DFT results

MgNi2P (No. 62), (100) surface, 6.4 Å film | PBEsol | γ_surf: 1.63 J m-2
tetragonal CaWO4, (001) surface, 8.6 Å film | SCAN | calculated E_gap: 4.33 eV
ordered In0.5GaAl0.5O3 (No. 8) | PBEsol (remark: doubtful: the cell and its end members may not have kept one structure) | ΔE_mix vs. Cm Ga3AlO6 and Cm In3AlO6: -8.429 meV per atom
Ti3WSi8 (C2), neutral Ti vacancy (site 2 of 2), 36-atom cell, from the pure elements | r2SCAN | formation enthalpy: 2.01 eV
TiSnS4 (No. 10) | PBE+D3(BJ) | a-axis lattice constant: 5.583 Å | lattice parameter b: 3.524 Å | c: 6.247 Å | crystal density: 3.983 g/cc | average nearest-neighbour interatomic distance: 2.467 Å | conventional-cell β: 91.19 °
Li2MgPb (No. 194), neutral Li on the Pb site (Li(Pb)), 24-atom cell | PBE+D3(BJ) (remark: doubtful: the moment doesn't fit the electron count, so bands are partly filled on this k-mesh) | net spin magnetisation per cell: 1.303 μB | largest single-site spin moment (m_max): 0.089 μB
GaSb, (110) surface, 13.0 Å film | LDA | conduction band minimum below the vacuum level: 4.34 eV [experiment: electron affinity 4.06 eV (single crystal, (110) face, photoelectric threshold minus gap)]
Pb3CdTe4 (C2/m), (100) surface, 21.9 Å film | r2SCAN | conduction band minimum below the vacuum level: 3.45 eV